Calculated properties

formula & system & method & remark & 0/-1 trap level above the Al0.25Ga0.75N valence band edge [eV] \\
\hline
V_N near the Si3N4/Al0.25Ga0.75N interface on the polar faces of Al0.25Ga0.75N & amorphous Si3N4 on Al0.25Ga0.75N(000-1) (N face), interface no. 2, 1.8 Å from the interface into the Si3N4, site with 3 Si nearest neighbours & TASK & one site in one model; a metastable level in HSE06; the carrier is trapped on other atoms nearby; the same calculation in HSE06 missed its lab check & 1.32 \\